initially clean Mo(110) surface with Br at a coverage of 10.7 × 10¹⁴ cm⁻², recoil ejection of Br from the surface, T = 0 K, cell area A = 0.84 nm², E_recoil = 2.502 eV, outward and ⊥ surface, outermost Br bound to 1 surface Mo, single trajectory | r²SCAN molecular dynamics (remark: the fragment may still share charge with the slab where its flight was stopped) | greatest force pulling the Br back 0.81 eV/Å | rise of the Br at the greatest force 1.00 Å | angle of its flight from the normal (as the Br comes clear) 0 degrees | kinetic energy of its lateral motion (as the Br comes clear) 0.00 eV | kinetic energy of the slab (as the Br comes clear) 0.08 eV | largest displacement in the slab (as the Br comes clear) 0.46 Å